Simulation summary

formula  space group  functional  result
tetragonal MgHfBi  P4/nmm, No. 129  anisotropic Eliashberg theory in PBEsol  superconducting transition temperature from anisotropic Eliashberg theory 0.0 K
PbHf(BO3)2  R-3  r²SCAN  net spin moment 0.00 μB/atom
hexagonal Pb₃HfSiS₇  P6₃, No. 173  r2SCAN+rVV10  ΔEf -0.98 eV/atom
monoclinic Cs₂AgGeCl₅  Cm, No. 8  r²SCAN  computed minimum vertical gap between the valence and conduction bands 2.12 eV
trirutile-type Al₂TeO₆  -  r²SCAN  ΔEf -2.38 eV/atom
orthorhombic AcTe₂F  Amm2, No. 38  r2SCAN+rVV10, from the optical spectrum  ωp,intra 5.23 eV
Ba(OH)F  Pmn21  r2SCAN, of the electrons alone, at long wavelengths  index of refraction 1.547; birefringence Δn 0.037
NaLa2TaO6  P21/c  r²SCAN  volume per atom 13.9 Å³ per atom